Computed values

With r2SCAN meta-GGA, we obtain for orthorhombic Ga5Ge [Cmmm] a formation energy from the elements of 0.20 eV/atom.
Calculations on rhombohedral In3TeSe3 [R-3] with r2SCAN+rVV10 yield a formation energy from the elements of -0.50 eV/atom.